Simulation summary

When tetragonal Au1 Sb2 Sn3 (I4/mmm) is calculated with r²SCAN+SOC, the density of states N(E) averaged over approximately EF ± 0.4 eV is 0.433 states/eV per atom.
We ran PBEsol on a neutral Na vacancy (site 1 of 2) in NaPd3Si2 (Imm2) (36-atom cell) and found that its density of states N(E) averaged over approximately EF ± 0.4 eV is 0.251 states/eV per atom.
We ran PBEsol on neutral Ni on the vanadium site in rhombohedral Ni3 V1 Zr2 (R-3m) (24-atom host supercell) and found that its density of states N(E) averaged over approximately EF ± 0.4 eV is 1.147 states/eV per atom.
When trigonal Al1 C2 N2 Nb3 (P3m1) is calculated with SCAN, the density of states N(E) averaged over approximately EF ± 0.4 eV is 0.456 states/eV per atom.
When W substituting for Cr in tetragonal Cr1 Ni1 Pt2 (P4/mmm) (25% W doping) is calculated with HSE06, the density of states N(E) averaged over approximately EF ± 0.4 eV is 0.336 states/eV per atom, the spin polarization P close to the Fermi level is 29.49 %, the total magnetization of the cell is 14.92 μB and the maximum local spin moment is 3.732 μB.
We ran PBEsol on neutral Ge on the Co site in cubic Co1 Ge1 Ni1 Zn1 (F-43m) (32-atom host supercell) and found that its density of states N(E) averaged over approximately EF ± 0.4 eV is 0.647 states/eV per atom and its maximum local spin moment is 0.000 μB.
When orthorhombic Pt1 Rh1 V2 (Cmmm) is calculated with r²SCAN, the density of states N(E) averaged over approximately EF ± 0.4 eV is 0.841 states/eV per atom.
When a neutral Ag-site vacancy in monoclinic Ag1 Au3 Cu2 Sn2 (Pm) (32-atom host supercell) is calculated with BEEF-vdW, the density of states N(E) averaged over approximately EF ± 0.4 eV is 0.340 states/eV per atom.
When Pb substituting for In in tetragonal Cl1 Hg1 In1 (I4/mmm) (1 of 10 replaced) is calculated with OFR2, the density of states N(E) averaged over approximately EF ± 0.4 eV is 0.200 states/eV per atom.
When Mo substituting for vanadium (6-fold site) in hexagonal Nb1 V2 (P63/mmc) (4.17% Mo doping) is calculated with MVS, the density of states N(E) averaged over approximately EF ± 0.4 eV is 0.909 states/eV per atom.
When monoclinic C1 N4 Nb2 Zr3 (Cm) is calculated with r²SCAN+SOC, the density of states N(E) averaged over approximately EF ± 0.4 eV is 0.343 states/eV per atom.
When Bi substituting for W (site 1 of 2) in triclinic Mo1 Nb1 S8 W2 (P1) (1 of 6 replaced) is calculated with r²SCAN+D3(BJ), the density of states N(E) averaged over approximately EF ± 0.4 eV is 0.235 states/eV per atom.
We ran HSE06 on Al substituting for Ti in NiAs-type titanium monoselenide (1 of 18 replaced) (remark: doubtful: the cells may differ in a second way, such as a distortion that only some of them made, so their differences needn't come from the stated change) and found that its density of states N(E) averaged over approximately EF ± 0.4 eV is 0.493 states/eV per atom.
When Co substituting for Ni (site 1 of 2) in Ni2CuAl (I-4m2) (1 in 16) is calculated with OFR2, the density of states N(E) averaged over approximately EF ± 0.4 eV is 0.749 states/eV per atom, the spin polarization P close to the Fermi level is -11.05 %, the total magnetization of the cell is 1.646 μB and the maximum local spin moment is 1.119 μB.
We ran LDA on Y substituting for Mo (12-fold site) in tetragonal B2 Mo3 (P4/mbm) (16.7% Y doping) and found that its density of states N(E) averaged over approximately EF ± 0.4 eV is 0.504 states/eV per atom.
When Au substituting for Ni (next to 12 Ni) in rhombohedral Cu2 Ni3 Ru2 (R-3m) (8.33% Au doping) is calculated with r²SCAN, the density of states N(E) averaged over approximately EF ± 0.4 eV is 0.990 states/eV per atom, the spin polarization P close to the Fermi level is -40.11 %, the total magnetization of the cell is 7.554 μB and the maximum local spin moment is 0.787 μB.
We ran r²SCAN on Cd substituting for In in trigonal Hf2 In1 Pd3 (P-3m1) (1 of 6 replaced) and found that its density of states N(E) averaged over approximately EF ± 0.4 eV is 0.575 states/eV per atom.
When trigonal Ir1 Sc6 Te2 (P31m) is calculated with GAM, the density of states N(E) averaged over approximately EF ± 0.4 eV is 0.997 states/eV per atom.
We ran HSEsol on Ta substituting for Zr in monoclinic Se4 Ti1 Zr1 (P2/m) (1 of 4 replaced) and found that its density of states N(E) averaged over approximately EF ± 0.4 eV is 0.271 states/eV per atom.
We ran PBEsol on Cd substituting for In in Ti3Ir4In (P4/mmm) (1 in 4) and found that its density of states N(E) averaged over approximately EF ± 0.4 eV is 0.623 states/eV per atom.
We ran r²SCAN on In substituting for Au in Co2AuSn (Pmmm) (under +1% of biaxial strain in the (100) plane ({110} on the underlying tetragonal axes), 25% In) and found that its density of states N(E) averaged over approximately EF ± 0.4 eV is 0.777 states/eV per atom, its spin polarization P close to the Fermi level is -47.13 %, its total magnetization of the cell is 8.906 μB and its maximum local spin moment is 1.267 μB.
When Rh substituting for Fe in trigonal Fe2 O9 Sr3 Zr1 (P-3m1) (1 of 6 replaced) is calculated with r²SCAN-L, the density of states N(E) averaged over approximately EF ± 0.4 eV is 0.188 states/eV per atom, the spin polarization P close to the Fermi level is -25.97 %, the total magnetization of the cell is 18.96 μB and the maximum local spin moment is 3.520 μB.
We ran HSE06 on Ge substituting for Co in tetragonal Co1 Ta2 (I4/mcm) (1 of 8 replaced) and found that its density of states N(E) averaged over approximately EF ± 0.4 eV is 0.644 states/eV per atom.
When rhombohedral C7 Nb4 Ta1 Ti2 (R-3m) is calculated with HLE17, the density of states N(E) averaged over approximately EF ± 0.4 eV is 0.360 states/eV per atom.
When Ag substituting for Ni (next to 4 Mn, 4 Ni and 4 Pt) in tetragonal Co2 Mn3 Ni4 Pt3 (P4mm) (6.25% Ag doping) is calculated with r²SCAN, the density of states N(E) averaged over approximately EF ± 0.4 eV is 0.600 states/eV per atom, the spin polarization P close to the Fermi level is -39.96 %, the total magnetization of the cell is 74.44 μB and the maximum local spin moment is 3.960 μB.
When trigonal As1 Te2 Y3 (P-3m1) is calculated with WC, the density of states N(E) averaged over approximately EF ± 0.4 eV is 0.490 states/eV per atom.
We ran PBEsol on a neutral Sr-site vacancy in tetragonal As2 Co1 Ru1 Sr1 (I-4m2) (25-atom host supercell) and found that its density of states N(E) averaged over approximately EF ± 0.4 eV is 0.425 states/eV per atom.
We ran PBEsol on Cd substituting for Al (site 2 of 3) in tetragonal Al4 Cu3 La2 Pt1 (P-4m2) (1 of 16 replaced) and found that its density of states N(E) averaged over approximately EF ± 0.4 eV is 0.664 states/eV per atom.
We ran HSE06 on a neutral C-site vacancy (next to 1 Hf, 3 W and 2 Zr) in monoclinic C4 Hf1 W2 Zr1 (C2/m) (32-atom host supercell) and found that its density of states N(E) averaged over approximately EF ± 0.4 eV is 0.246 states/eV per atom.
We ran SG4 on trigonal Te6 Zr5 (P-3m1) and found that its density of states N(E) averaged over approximately EF ± 0.4 eV is 0.583 states/eV per atom.
When monoclinic Ge2 Sb1 Se3 (P21/m) is calculated with r²SCAN+rVV10, the density of states N(E) averaged over approximately EF ± 0.4 eV is 0.204 states/eV per atom.
We ran optPBE-vdW on Mg substituting for Ag (site 3 of 3) in Ag5Cu2 (I4/mmm) (1 in 25) and found that its density of states N(E) averaged over approximately EF ± 0.4 eV is 0.281 states/eV per atom.